Cu2O(100) with bridging OH at an areal density of 5.6/nm², standing in for copper's native oxide, reaction Mo(C6H6)2 → C12H11Mo* + H* (by C-H scission), 1.43 nm² cell
functional: optB88-vdW//r²SCAN+rVV10
remark: not checked against measurements; a structure isn't fully relaxed
reaction energy to the adsorbed products relative to the separated reactants (annealed surface): -0.93 eV

a stack of amorphous HfO2 between TiN(111) electrodes with 5.2 more O per nm², interface 2
functional: LAK
remark: one small model of the interface; the same calculation in HSE06 failed its lab check
metal–dielectric conduction band offset (CBO) relative to EF: 0.64 eV

glassy InGaZnO4, Ga atom (with a share of the trapped electrons; neighbours O at 1.90, 1.91, 1.92 and 2.32 Å; nearest metal Ga at 2.71 Å; 1.67 Å from the defect) at an O vacancy (charge 0; the missing O was bonded to 1 In, 2 Ga and 1 Zn; nearest metals Ga at 1.5 Å, Ga at 1.7 Å, Zn at 2.2 Å, In at 2.4 Å and Ga at 3.5 Å)
functional: r²SCAN
remark: such values missed their lab check; a learned potential made the glass; the sign means little, as η is near 1
NQCC C_Q for Ga-71: 6.8 MHz
quadrupolar asymmetry parameter ηQ: 0.78

dimerized Si(100)-(2×1) surface saturated with one H atom per dimer atom, reaction Mo(MeCp)(CO)2(NO) → Mo(CO)2(NO)* + MeCp* (opening one of the surface's Si-Si bonds; Mo(MeCp)(CO)2(NO) = dicarbonyl(methylcyclopentadienyl)(nitrosyl)molybdenum), 1.18 nm² cell, gas at 10 Pa
functional: transition-state theory on ωB97M-V//r²SCAN+rVV10
remark: r2SCAN+rVV10 missed its lab check on sticking probabilities; a lower path may exist; the product can fall back, so it assumes a further step that takes 1 s; with estimated vibrations
log10 of net reaction events per site per second at 150 °C, disregarding competing reactions: -35.3
log10 of net reaction events per site per second at 250 °C, disregarding competing reactions: -31.3
log10 of net reaction events per site per second at 350 °C, disregarding competing reactions: -28.5
log10 of net reaction events per site per second at 450 °C, disregarding competing reactions: -26.5

surface reaction CNH_ads → NH_ads + C_ads on Si-terminated WSi2(112) in the tetragonal phase
functional: RPBE//rev-vdW-DF2
remark: the surface itself rearranges; the barrier may be too low, as DFT didn't follow the whole path
reaction barrier measured from the adsorbed reactant: 0.94 eV

wurtzite GaN in P63mc, Cu on Ga's site, charge 0, spin 1, about Cs symmetry, nucleus: Ga with 4 N at 1.91 to 1.95 Å, 3.22 Å from the atom with the most spin, mean of 2 alike
functional: PBEsol on HSE06 geometries
remark: the isotropic part lacks core polarization
isotropic hf interaction constant a of ⁶⁹Ga: -9.62 MHz
axial hyperfine coupling constant b of ⁶⁹Ga (with A∥ = a + 2b): 0.61 MHz

BN adsorbed on Ni/Si-terminated NiSi(111)
functional: r²SCAN+rVV10//rev-vdW-DF2
remark: the same calculation in rev-vdW-DF2 missed its lab check
E_form (ref. BH3(g), NH3(g), H2(g)): -1.27 eV

HF2⁻-mediated Ge–Si bond scission in the SiGe model cluster GeH(GeH3)2-SiH3 in water, 3 further explicit waters, etchant at 1 mol/L, an alternative to the lowest path found, direct path with no adduct
functional: r²SCAN-D4/SMD//B3LYP-D4
remark: this method missed its lab check; ωB97M-V's barriers for Ge and SiGe are far above those from measured etch rates
activation free energy at 25 °C (largest rise from the reactants or any earlier minimum): 175.4 kJ/mol

Si-terminated PtSi(011) surface with one Si atom at 5.1 Å depth replaced by O, axes b < a < c, O relaxes off the site
functional: rev-vdW-DF2
remark: this method missed its lab check on pure metals
E_f(O_Si) referenced to H2O(g) − H2(g) and solid Si: 2.92 eV

zinc-blende InP, Va_{P} center, net spin 1 μB at charge 0 and 0 μB at charge -1
functional: DD-r²SCAN
remark: one charge is never the lowest (negative U); such values missed their lab check
emission bandwidth at 0 K for hole capture by a center of charge -1: 0.15 eV

*MoO(NH2)Cl + *H → *MoO(NH2) + *HCl over Mo/N-terminated β-phase Mo2N(001)
functional: harmonic transition-state theory on r²SCAN+rVV10//rev-vdW-DF2
remark: the same calculation in rev-vdW-DF2 missed its lab check on barriers; only an estimate, as no saddle converged
log10(kf/s⁻¹) at 200 °C, per site at unit coverages: -25.3
log10(kf/s⁻¹) at 300 °C, per site at unit coverages: -18.5
log10(kf/s⁻¹) at 400 °C, per site at unit coverages: -13.7
log₁₀(k_−1/s⁻¹), reverse step, per site with θ = 1 for each reacting adsorbate, T = 300 °C: -2.7

TiBr4 adsorbed on Ru(0001), with a full layer of H in fcc hollows, coverage 0.99 per nm², intact
functional: vdW-DF2
remark: not checked against measurements
binding energy to the surface (negative if bound): -0.47 eV

gaseous NO, name: nitric oxide
functional: ωB97M-V//ωB97X-D3(BJ)
adiabatic electron affinity (AEA): 0.11 eV

TiP-type HfP in P63/mmc, r2SCAN structure
functional: HSE06
ρλ along the a axis at constant λ: 22.9 ×10⁻¹⁶ Ω m²
resistivity–mean free path product for transport along c, constant-λ approximation: 38.1 ×10⁻¹⁶ Ω m²
resistivity scaling figure of merit ρλ (constant-λ approximation, from orientation-averaged σ): 26.4 ×10⁻¹⁶ Ω m²

diamond-cubic Ge, Va_{Ge}–F_{i}, at the measured lattice, charge -2, spin 1/2, about C1 symmetry, nucleus: Ge with 4 Ge at 2.46 to 2.49 Å, 4.26 Å from the atom with the most spin
functional: HSE06
remark: probably depends on the cell's size; sensitive to the k-mesh; the isotropic part lacks core polarization
isotropic hyperfine coupling A_iso of the ⁷³Ge nucleus: -11.6 MHz
uniaxial part (A∥ − A_iso)/2 of the Ge-73 hyperfine tensor: -1.97 MHz

N4Si3, recoiling N atom, β-Si3N4 structure, on a threefold axis, bonded to 3 Si, 182-atom cell at 0 K, kicked about 3° off [0001], 87° from pointing at a bonded neighbour, on a line that passes 0.1 Å from the N atom 2.9 Å ahead, one trajectory after a recoil of 17.2 eV
functional: r²SCAN
remark: not checked against measurements
max. PE over trajectory frames (perfect lattice taken as zero): 15.13 eV

pristine NiAl(110), C atom (bonded to F, and to 2 Ni and 2 Al of the surface) of intact adsorbed CF, coverage 1.08 per nm²
functional: PBEsol ΔSCF on r²SCAN+rVV10 geometries
remark: not checked against measurements; at best metastable, as a reacted form is lower
C 1s BE shift from C with 4 bonded H neighbors in CH4 vapor (WF of the adsorbate-free surface added): -1.30 eV

sapphire (Al2O3), C_{Al}–O_{i}, charge 0, spin 1/2, about C1 symmetry, nucleus: O with 1 C at 1.20 Å, part of the defect, 1.84 Å from the atom with the most spin
functional: r²SCAN on HSE06 geometries
remark: this charge is never the stable one; in a test radical the isotropic part was over 25% off the all-electron value
isotropic ¹⁷O HFCC: -131 MHz
b(¹⁷O) in A∥ = a + 2b: -48.1 MHz

MoCl2 adspecies on the Si termination of tetragonal MoSi2(112)
functional: optB88-vdW//rev-vdW-DF2
remark: the same calculation in rev-vdW-DF2 missed its lab check
E_f [reference phases: Mo(s), HCl(g), H2(g)]: -2.80 eV

a-In–Ga–Zn–O with cation ratio In:Ga:Zn = 1:3:6, H atom (of a hydroxyl; nearest O at 0.989 and 1.62 Å; its O has Zn at 1.99 Å (which has 5 O), Zn at 2.00 Å (5 O), Ga at 2.21 Å (5 O)) at interstitial H (charge -1; as a hydroxyl; nearest metals Zn at 2.4 Å, Zn at 2.4 Å, Zn at 2.6 Å, Ga at 2.7 Å and Ga at 2.8 Å)
functional: HSE06 on r²SCAN geometries
remark: such values missed their lab check, which had only other elements; a learned potential made the glass; metals trap two of the electrons, and in HSE06 such forms are almost never as stable as charge +1; includes a lasting rearrangement of the glass
²H QCC (C_Q): 0.212 MHz
quadrupolar asymmetry parameter ηQ: 0.06

HfSiO4 in I41/amd, Cu on Hf's site, in its lowest form at each charge
functional: HSE06
remark: the supercell may bias an open shell's anisotropy; not checked against measurements
formation energy shift per percent of tensile biaxial (001) strain, q = -1, at EF = EV: 121 meV/%
lowest slope of formation energy vs. tensile strain among defect orientations, uniaxial stress along [100], charge -1, Fermi level at the valence band maximum: 45 meV/%
max. dE_f/dε over orientations (uniaxial stress ∥ [100], tensile ε > 0, q = -1, EF = E_VBM): 70 meV/%

Cl adatom overlayer on Al/Ru-terminated RuAl(110), 1.01 nm² cell
functional: r²SCAN+rVV10//rev-vdW-DF2
remark: not checked against measurements; at best metastable in rev-vdW-DF2; a forced packing, past saturation; lies above a mixture of thinner and denser layers in rev-vdW-DF2; the slab's lower magnetic state isn't used
integral formation energy per adsorbate at 12.8 nm⁻², referred to gaseous Cl2: -1.60 eV

the reaction Mo(CH2CHCH2)Cp(CO)2* + H* → MoCp(CO)2* + CH3CHCH2* on Mo(110)
functional: optB88-vdW//rev-vdW-DF2
remark: this method puts whole depositions too far uphill
reaction energy with each species adsorbed separately: -0.72 eV

cubic Pd in Fm-3m, H_{i} center, another low site, H next to 6 Pd, 1.96 Å from the nearest ideal Pd site
functional: r²SCAN
remark: run without spin, though r2SCAN would give the crystal moments; rough, from a coarse k-mesh
Ω_rel: 2.5 Å^3

neutral Ca atom interacting with a neutral Se atom in vacuum, lowest electronic state found, the interaction energy over the bare nuclei's repulsion
functional: scalar-relativistic r²SCAN
remark: not checked against measurements
screening function at an interatomic distance of 0.6 Å: 0.0424
screening function at an interatomic distance of 0.7 Å: 0.0303
screening function at an interatomic distance of 0.8 Å: 0.0224
screening function at an interatomic distance of 0.9 Å: 0.0166
screening function at an interatomic distance of 1 Å: 0.0122
screening function at an interatomic distance of 1.1 Å: 0.00876

a-In–Ga–Zn–O with cation ratio In:Ga:Zn = 2:1:2, Zn atom (bonded to 4 O; 3.07 Å from the defect) at an O vacancy holding one H (charge -1; as H on metal; the missing O was bonded to 2 In, 1 Ga and 1 Zn; nearest metals Zn at 1.9 Å, In at 2.0 Å, In at 2.5 Å, Ga at 2.6 Å and Zn at 3.2 Å)
functional: HSE06 on r²SCAN geometries
remark: such values missed their lab check; a learned potential made the glass; metals trap two of the electrons, and in HSE06 such forms are almost never as stable as charge +1; the sign means little, as η is near 1
⁶⁷Zn quadrupole coupling constant (C_Q): 18.3 MHz

electron-impact fragmentation of RuCl3Br gas into the cation RuCl3⁺ and the atomic anion Br⁻
functional: PBE0-D3(BJ)//ωB97X-D3(BJ)
remark: not checked against measurements; a ground state's spin is unsure
thermochemical reaction threshold ΔE(0 K): 8.20 eV

cubic Cu in Fm-3m, F_{i} center, another low site, F next to 4 Cu, 1.55 Å from the nearest ideal Cu site
functional: r²SCAN
Bader charge on F: -0.74 e
fluorine atomic volume V from Bader partitioning: 8.2 Å^3

OH-terminated amorphous SiO2 (4.1 OH nm⁻²), reaction O-[C3H9Si]* + Ru(EtCp)2 → O-Ru(EtCp)* + [C3H9Si]EtCp (Ru(EtCp)2 = bis(ethylcyclopentadienyl)ruthenium) at a full inhibitor layer of (dimethylamino)trimethylsilane (bound by SiMe3(NMe2) + H* → SiC3H9* + C2H7N; 2.8 per nm²), less one molecule per cell,, 1.45 nm² cell, gas at 10 Pa
functional: transition-state theory on HSE06-D3(BJ)//r²SCAN+rVV10
remark: not checked against measurements; a higher saddle may lie on the way; from a constrained structure, not a true saddle; one patch of a glass that a learned potential made; the separated products may be too high; the slab has a lower form; with estimated vibrations
log10 of net reaction events per site per second at 150 °C, disregarding competing reactions: -44.8
log10 of net reaction events per site per second at 250 °C, disregarding competing reactions: -36.9
log10 of net reaction events per site per second at 350 °C, disregarding competing reactions: -31.5

a-In–Ga–Zn–O with cation ratio In:Ga:Zn = 2:1:1, O atom (bonded to 1 In, 1 Ga and 2 Zn; 2.85 Å from the defect) at an O vacancy holding two H (charge +2; as one H on metal and a hydroxyl; the missing O was bonded to 2 In and 2 Zn; nearest metals Zn at 1.9 Å, In at 2.2 Å, In at 2.2 Å, Zn at 2.6 Å and Zn at 3.5 Å)
functional: r²SCAN
remark: such values missed their lab check; a learned potential made the glass
electric quadrupole coupling constant C_Q of the O-17 nucleus: -2.43 MHz
quadrupolar asymmetry parameter ηQ: 0.88

an isolated pair of neutral P and Nb atoms, lowest electronic state found, head-on collision, by centre-of-mass energy
functional: scalar-relativistic MP2
remark: not checked against measurements
minimum approach distance at an energy of 3000 eV: 0.3549 Å

Rh deposition on an Rh(111) substrate by thermal ALD with sequential exposures to RhCl3 and then Si2H6, doses: 10 Pa for 2 s then 100 Pa for 10 s, with 5 s purges
functional: a mean-field microkinetic model on optB88-vdW//rev-vdW-DF2 (worse than guessing on published processes)
remark: this model missed its lab check; some by-products' volatility is assumed
lower limit of the ALD temperature window (scanned from 50 to 400 °C): 275 °C
T_max of the ALD window (temperature scan from 50 to 400 °C): 325 °C